| formula | symmetry | system | functional | remark | result |
|---|---|---|---|---|---|
| polar orthorhombic (Pca21) HfO2 | - | (101) film at +3% biaxial strain | r2SCAN+rVV10 | - | unit-cell volume per cation site 34.28 Å3; mean polar shift of the anions from ideal fluorite positions 0.249 Å; half the trace of the in-plane stress tensor (tensile positive) 10.0 GPa |
| clean Mo(110) | - | reaction MoCl5 → MoCl4* + Cl* at a full inhibitor layer of butanal (bound by butanal → C4H7O* + ½ H2; 5.9 per nm²), less one molecule per cell,, cell footprint 1.54 nm², gas pressure set to 10 Pa | transition-state theory on r2SCAN+rVV10 | not checked against measurements; each molecule is taken to wait as the bound ion; from a constrained structure, not a true saddle; the adsorbed precursor is ionized, so this holds only at about one per cell; the inhibitors move aside, over an unknown barrier; the top may be a constrained point on the way into the layer; with estimated vibrations | Arrhenius activation energy for reaction from the adsorbed state (400 °C) 0.87 eV; log10 of the frequency factor for reaction of the adsorbed molecule in s⁻¹ at 400 °C 12.4; log10 k$_{fwd}$ (k$_{fwd}$ in s⁻¹, adsorbed reactant) at 400 °C 5.8; log10 of forward reaction events per site per second at 400 °C, disregarding the reverse reaction 4.1 |
| an extra Cu atom in amorphous Ti42Si8N50 | - | relaxed from the largest voids, mean over sites | r2SCAN | this method missed its lab check; a learned potential made the glass; single hops understate the barrier to diffusion | min E$_m$ (single hop) 1.09 eV; formation energy of the saddle-point configuration of the lowest-barrier hop, with μ_Cu = E(bulk Cu) 1.78 eV |
| SiO$_2$ layer on the (111) surface of silicon | - | O atom (bonded to 2 Si at 1.60 to 1.65 Å with an angle of 151°; 3.9 Å from the defect's centre; 0.9 Å into the amorphous SiO2 from the interface) at a Si dangling bond (backed by three Si, a centre of the Pb family) (charge 0; spin moment 1 μB; 0.8 Å into the Si from the interface) in a stack | HSE06 | one small model of the interface | O IAO charge (ground state) -0.90 e |
| isolated Cr adatom on Ir(111) | - | - | transition-state theory on r2SCAN+rVV10 | this method missed its lab check on barriers | single-path hopping rate in the most favourable direction at 25 °C 3.3e+09 s⁻¹; single-path hopping rate in the most favourable direction at 100 °C 1.2e+10 s⁻¹; single-path hopping rate in the most favourable direction at 250 °C 5.6e+10 s⁻¹ |
| gaseous SnOBr | - | name: bromooxotin | binary-encounter-Bethe (BEB) theory on Hartree-Fock orbitals with an ωB97M-V threshold | not checked against measurements | Maxwellian electron-impact ionization rate coefficient at T$_e$ = 2 eV 2.9e-16 m³/s; Maxwellian electron-impact ionization rate coefficient at T$_e$ = 3 eV 2.4e-15 m³/s; Maxwellian electron-impact ionization rate coefficient at T$_e$ = 5 eV 1.5e-14 m³/s; Maxwellian electron-impact ionization rate coefficient at T$_e$ = 10 eV 7.1e-14 m³/s |
| the aqueous cleavage of the Ge-O bond of Ge(OH)F2-OGe(OH)3 (a cluster model of GeO2) by acid hydrolysis with H3O⁺ | - | 3 further explicit waters, etchant at 1 mol/L, associative path | LC-ωPBE-D3(BJ)/SMD//B3LYP-D4 | this method missed its lab check; probably too high, as the hydronium must stay beside the bond | ΔG$_{RC}$ relative to isolated reactants (T = 25 °C) 31.4 kJ mol⁻¹; ΔG$_{TS1}$ relative to the sum of the isolated reactants (Ge–O bond making, T = 25 °C) 50.8 kJ mol⁻¹; Gibbs free energy at 25 °C of adduct intermediate Int1 referenced to the infinitely separated reactants 24.5 kJ mol⁻¹; free energy of the second transition state (formation of the Ge–O bond) relative to the isolated reactants at 25 °C 60.3 kJ mol⁻¹; relative free energy at 25 °C of the adduct formed as the second intermediate, with the sum of the isolated reactants set to zero 20.4 kJ mol⁻¹; relative free energy ΔG of the adduct INT3 at 25 °C with the separated reactants as reference 25.3 kJ mol⁻¹ |
| clean Ru(0001) | - | pentakis(dimethylamido)tantalum adsorbed on a full inhibitor layer of butanethiol (bound by BuSH → C4H9S* + ½ H2; 5.7 per nm²), 1.57 nm² of surface per supercell | r2SCAN+rVV10 | not checked against measurements | adsorption energy of the intact molecule, negative when bound -0.69 eV |
| a-InGaZnO$_4$ (low density, 5.53 g/cc) | - | O atom (bonded to 1 In and 2 Ga; 3.65 Å from the defect) at an O vacancy holding two H (charge +2; as one H on metal and a hydroxyl; the missing O was bonded to 1 Ga and 2 Zn; nearest metals Ga at 2.1 Å, Zn at 2.2 Å, Zn at 2.5 Å, Zn at 3.3 Å and Ga at 3.9 Å) | HSE06 on r2SCAN geometries | such values missed their lab check; a learned potential made the glass | ¹⁷O quadrupole coupling C_Q (eQV_zz/h) 4.65 MHz |
| monoclinic HfO2(010) between TiN(001) electrodes | - | N on O's site (2.1 Å into the monoclinic HfO2(010) from the electrode's outer plane; nearest its centre are N at 0.0 Å, Ti at 1.9 Å and Hf at 1.9 Å) in a stack | PBEsol on r2SCAN geometries | atoms' shifts narrowly missed their lab check; one small model of the interface; the stack has a lower, rebuilt form; includes a wider rearrangement of the stack; atoms move off their sites | initial-state Ti 2p BE with the defect minus that without it, for one atom 1.9 Å from the defect center 0.09 eV; initial-state Hf 4f BE with the defect minus that without it, for one atom 1.9 Å from the defect center -0.46 eV; initial-state Hf 4f BE with the defect minus that without it, for one atom 2.1 Å from the defect center -0.22 eV; initial-state O 1s core-level shift (CLS) in binding energy due to the defect for a single atom at 2.7 Å from its centre (lower in value of 2 inequivalent sites there) -0.75 eV; initial-state O 1s core-electron binding energy shift (ΔCEBE) induced by the defect on one atom lying 2.7 Å from its centre, the higher in value of 2 classes at that radius -0.34 eV; initial-state N 1s BE with the defect minus that without it, for one atom 2.8 Å from the defect center 0.00 eV |
| α-cristobalite SiO2(101) with 4.9 single silanols per nm² | - | N atom (in C12H34HfN4; bonded to H, 2 C and Hf; donating an H bond to O; N-C 1.48 Å, N-Hf 2.30 Å) of reacted Hf(NEtMe)4 (turned into C12H34HfN4 (with H2 from the slab, on O)), coverage 0.61 per nm² | r2SCAN ΔSCF on r2SCAN+rVV10 geometries | its lab check passed, but had no case like this; other products may be lower | N 1s core-level binding energy (CLBE, from the surface's pre-adsorption vacuum level, aligned to one measured peak) 405.06 eV |
| (0001) surface of β-Si$_3$N$_4$ with 6.0 OH and 6.0 NH groups per square nanometre | - | reaction O-H* + HfI4 → O-HfI3* + HI, cell footprint 1.50 nm², gas pressure set to 10 Pa | transition-state theory on rev-vdW-DF2//r2SCAN+rVV10 | this method missed its lab check on sticking probabilities; a lower path may exist; includes a surface proton's move; the slab has a lower form | Arrhenius activation energy for reaction from the adsorbed state (250 °C) 1.35 eV; log10 k$_{fwd}$ (k$_{fwd}$ in s⁻¹, adsorbed reactant) at 250 °C 0.3 |
| removal of one chlorine atom from an isolated NbCl$_5$(CO) molecule to leave NbCl$_4$(CO) | - | - | ωB97M-V//ωB97X-D3(BJ) | not checked against measurements | bond dissociation energy at 0 K 2.69 eV |
| isolated Mg adatom on Co(0001) | - | - | RPBE | the same calculation in r2SCAN+rVV10 missed its lab check on barriers | ΔE$_{hop}$, easy direction 0.030 eV |
| CH$_2$OH dissociation into CH$_2$ and OH on the Si-terminated (011) surface of PtSi (lattice axes b < a < c) | - | - | harmonic transition-state theory on r2SCAN+rVV10//rev-vdW-DF2 | the same calculation in rev-vdW-DF2 missed its lab check on barriers | log10 of the forward rate constant in s⁻¹ at 200 °C 6.4; log10 of the forward rate constant in s⁻¹ at 300 °C 7.4; log10 of the forward rate constant in s⁻¹ at 400 °C 8.1; common logarithm of the rate constant of the back reaction in s⁻¹ per site, at 300 °C and unit coverages -4.0 |
| gas-phase homolysis Cu(C3H5) → Cu + C3H5• (allyl) | - | - | PBE0-D3(BJ)//ωB97X-D3(BJ) | not checked against measurements | bond dissociation energy at 0 K 1.67 eV |
| Cu$_2$As | P4/nmm | at the r2SCAN equilibrium geometry | r2SCAN with spin–orbit coupling + Boltzmann transport with a constant relaxation time | the same calculation in r2SCAN missed its lab check on Hall coefficients for a constant mean free path | normal Hall coefficient at 295 K (low field along a, negative for n-type conduction) 0.669 ×10⁻¹⁰ m³/C; ordinary part of the weak-field Hall coefficient at 295 K for H//c (R$_H$ < 0 if electron-like) 1.46 ×10⁻¹⁰ m³/C; directionally averaged low-field Hall coefficient R$_0$ at T = 295 K 0.934 ×10⁻¹⁰ m³/C |
| porous organosilicate glass (SiCOH) with two methyl groups to three Si (modelled as Si27C18O45H54) | - | reaction Si-O + H2O → Si-OH + H-O of one molecule with one Si-O bond, at one 1.62 Å bond picked as typical, with the attacked Si bonded to 3 O and 1 C, and the leaving O to 2 Si at an angle of 141° to the bond | rev-vdW-DF2 on r2SCAN+rVV10 geometries | not checked against measurements; the glass is a bond-switching model | E(pre-reaction complex) − E(empty glass) − E(free molecule) -0.33 eV |
| the gas-phase ion-pair formation e⁻ + YCl3(C2H4) → YCl2(C2H4)⁺ + Cl⁻ + e⁻ | - | - | PBE0-D3(BJ)//ωB97X-D3(BJ) | not checked against measurements | thermochemical threshold E$_{th}$(0 K) 7.79 eV |
| gas-phase electron-impact dissociative ionization C$_6$F$_{14}$ + e⁻ → F⁺ + CF$_3$CF$_2$CFCF$_2$CF$_2$CF$_3$ + 2e⁻ | - | parent molecule: perfluorohexane | B2GP-PLYP-D3(BJ)//ωB97X-D3(BJ) | this method's mean absolute error is over its lab check's limit | thermochemical threshold E$_{th}$(0 K) 22.08 eV |
| C14 Laves phase LuOs$_2$ | - | - | TASK | not checked against measurements | product of bulk resistivity and electron mean free path for current along a, with constant mean free path 16.5 ×10⁻¹⁶ Ω m²; ρ₀λ product along c (constant mean free path approximation) 6.34 ×10⁻¹⁶ Ω m²; directionally averaged resistivity–mean free path product, constant-λ approximation 10.8 ×10⁻¹⁶ Ω m² |
| gas-phase dissociative ionization e⁻ + MgCl(OEt) → MgCl + OEt⁺ (rearranged) + 2 e⁻ | - | - | B2GP-PLYP-D3(BJ)//ωB97X-D3(BJ) | not checked against measurements | thermochemical threshold E$_{th}$(0 K) 10.31 eV |
| a Ge dangling bond (backed by two Si and one Ge) near the interface of SiO2 on relaxed Si0.5Ge0.5(001) | - | 0.5 Å into the Si0.5Ge0.5 from interface 2, total charge 0, reaction: Ge• + H2 → Ge-H + H | LC-ωPBE | one path at one site in one model; the released atom ends up bonded, not free; the same calculation in HSE06 missed its lab check | reverse reaction barrier 1.48 eV |
| gaseous GeH2(NH3) | - | name: amminedihydridogermanium | B2GP-PLYP-D3(BJ)//ωB97X-D3(BJ) | not checked against measurements | vertical ionization energy 7.87 eV; adiabatic ionisation potential (AIP) 7.26 eV; adiabatic electron affinity (anion is a weakly bound complex of fragments) 0.32 eV; vertical electron detachment energy of the weakly bound anionic fragment complex 1.24 eV |